crystal, symmetry, system, method, theoretical band gap [eV]
Cd₃Se₂Te₃Zn₂, #44, "(100) facet, film 8.7 angstroms in thickness", r2SCAN, 1.74
Co₂MgNb, -, "(110) surface slab, film thickness ~11 Å", HSEsol, 0.00